Computed values

ZrAu2AsP [Pmmn] was studied in r2SCAN+rVV10, where its density ρ equals 11.07 g/cm3, its formation energy ΔEcp relative to the most competing phases equals 46 meV atom⁻¹, its crystal binding energy relative to isolated atoms equals 4.63 eV atom⁻¹ and its density of states at the Fermi energy equals 0.29 per eV per atom. The (010) face of TaPtCu [Pnma] was studied in r2SCAN, where its specific surface energy equals 1.93 J/m^2. Within r2SCAN+rVV10, CsCuTe4 [P212121] is found to have a calculated VBM–CBM gap of 0.58 eV. Y2TiAl [P1] was studied in r2SCAN (remark: the magnetic order is undecided), where its net magnetic moment μ equals 0.01 μB per atom. Within r2SCAN+rVV10, Mg2Fe2Se5 [P2/c] is found to have a site magnetic moment (max.) of 3.30 μ_B, a μ_0M_s of 0.00 T, a magnitude of the spin polarization at the Fermi level of 0.00 % and an energy of the lowest non-ferromagnetic order relative to the ferromagnetic state of -369 meV per magnetic atom. Within r2SCAN+rVV10, Cu2CTe3 [P1] is found to have a density ρ of 6.47 g/cm3, a formation energy ΔEcp relative to the most competing phases of 35 meV atom⁻¹, a crystal binding energy relative to isolated atoms of 3.93 eV atom⁻¹ and a density of states at the Fermi energy of 0.25 per eV per atom. MgNi2Bi [Amm2] was studied in r2SCAN+rVV10, where its formation energy per atom equals -0.04 eV atom⁻¹. Ba3P4 [Fdd2] was studied in HSE06, where its calculated direct gap Eg^dir equals 1.11 eV. Fe3O4 [Imma] was studied in spin-polarised G0W0 from HSE06, where its energy of the lowest unoccupied d state relative to the CBM (G0W0 on HSE06) equals 0.00 eV. NaTi2Se3 [P63/mmc] was studied in r2SCAN, where its formation energy per atom equals -1.34 eV atom⁻¹. Within r2SCAN, TaVWCrAgAl [P4/nmm] is found to have a formation energy per atom of -0.07 eV atom⁻¹. TiC6 [P6/mmm] was studied in r2SCAN, where its G-modulus equals 173 GPa and its modulus of elasticity equals 417 GPa. Within rev-vdW-DF2, (CH3Cl)2(Cl2) [P21/c] is found to have a volume of 15.6 Å3/atom. VCrRu2 [Fm-3m] (double counting: fixed, bands: r2scan, kelvin: 600) was studied in r2SCAN+DMFT at 600 K with a fixed double counting, where its share of the density of states projected onto magnetic ions at the poorer gap edge in dynamical mean-field theory (0 if there is no gap or a wide band sets it) equals 0.00 %. kesterite Ag2ZnSiS4 was studied in HSE06 with spin-orbit coupling, where its difference between the direct and fundamental band gaps (HSE06+SOC) equals 0.16 eV and its HSE06 band gap reduction due to spin-orbit coupling equals 0.02 eV. Within r2SCAN+rVV10, GaNbWS5 [P1] is found to have a site magnetic moment (max.) of 1.07 μ_B. Within optB86b-vdW, W4Sb2Se11 [P312] is found to have a volume of 23.0 Å3/atom. Ti5Mn8 [Cm] was studied in r2SCAN, where its G-modulus equals 71 GPa and its modulus of elasticity equals 160 GPa. Within r2SCAN, Zn2Fe6S11 [C2] is found to have a K0 of 36 GPa. Within r2SCAN, Na4WO5 [C2/m] is found to have a formation energy per atom of -2.17 eV atom⁻¹. Mg2VO4 [Imma] was studied in r2SCAN, where its density ρ equals 3.71 g/cm3, its formation energy ΔEcp relative to the most competing phases equals 17 meV atom⁻¹ and its crystal binding energy relative to isolated atoms equals 5.62 eV atom⁻¹. Experiment gives Mg2VO4 (spinel, Fd-3m) a density of 3.66 g/cm³ (X-ray density). Within r2SCAN, SrFeAsO [P4/nmm] is found to have a net magnetic moment μ of 0.08 μB per atom. Li6MnN4 [P-43m] was studied in r2SCAN, where its site magnetic moment (max.) equals 0.86 μ_B, its μ_0M_s equals 0.11 T, its magnitude of the spin polarization at the Fermi level equals 100 % and its energy of the lowest non-ferromagnetic order relative to the ferromagnetic state equals 31 meV per magnetic atom. Within r2SCAN, Ni11Ir [P-3m1] is found to have a volume of 10.9 Å3/atom. Zr2Re3Zn [R-3m] was studied in r2SCAN, where its volume equals 17.0 Å3/atom. Mn2CoPt [P4/mmm] was studied in r2SCAN, where its net magnetic moment μ equals 2.27 μB per atom. AgAlTi2O6 [C2/m] was studied in a learned potential, on a structure that the potential relaxed and DFT didn't, where its mean atomic volume of the structure optimised with a machine-learned potential and not with DFT equals 12.00 Å3/atom, its E_f (MLIP energy and geometry, not DFT-relaxed) equals -2.812 eV atom⁻¹ and its MLIP energy above competing phases (MLIP-relaxed structure, no DFT relaxation) equals 52 meV atom⁻¹. Within r2SCAN+rVV10, alpha-Cu2P2O7 [C2/c] is found to have a G-modulus of 52 GPa and a modulus of elasticity of 131 GPa. Within HSE06, MnAl2Te4 [P-3m1] is found to have a calculated VBM–CBM gap of 0.88 eV. CaCd7Al4As4S8 [R3m] was studied in HSE06, where its calculated VBM–CBM gap equals 2.09 eV. Al2W3N6 [Cmcm] was studied in r2SCAN, where its density ρ equals 9.91 g/cm3, its formation energy ΔEcp relative to the most competing phases equals 99 meV atom⁻¹ and its crystal binding energy relative to isolated atoms equals 6.31 eV atom⁻¹. BaAu2NbS4 [P21] was studied in r2SCAN, where its density ρ equals 6.30 g/cm3, its formation energy ΔEcp relative to the most competing phases equals 42 meV atom⁻¹, its crystal binding energy relative to isolated atoms equals 4.50 eV atom⁻¹ and its density of states at the Fermi energy equals 0.33 per eV per atom.